DFT results

gas-phase ion-pair formation e⁻ + Ru(allyl)2 → Ru(allyl)⁺ + allyl⁻ + e⁻ by CCSD(T)//ωB97X-D3(BJ) (remark: not checked against measurements; a ground state's spin is unsure) → thermochemical threshold energy at 0 K 9.51 eV
substitutional Mn on the Al site at the Σ5(310)[001] symmetric tilt grain boundary of CsCl-type RuAl, solute coverage 3.55 atoms/nm² by r2SCAN + Landauer transport (remark: this method missed its lab check on pure metals' clean boundaries; what a magnetic solute adds depends strongly on the functional; may not be converged) → specific resistance of one spin channel alone (spin up) 5.02 fΩ m², specific resistance of one spin channel alone (spin down) 4.94 fΩ m²
bare Ru(0001), ordered monolayer of the phosphonic acid C11H25O3P (R-PO(OH)2 → RPO3H* + ½ H2, R = undecyl), 4.54 molecules per nm², 2 per cell by optB88-vdW on rev-vdW-DF2 geometries (remark: not checked against measurements; noisy by about 0.05 eV) → work function of the uncoated surface 5.32 eV
loss of O⁻ from TeO2F2 on gas-phase electron attachment to leave neutral TeOF2 by PBE0-D3(BJ)//ωB97X-D3(BJ) (remark: not checked against measurements) → thermochemical threshold energy at 0 K 0.39 eV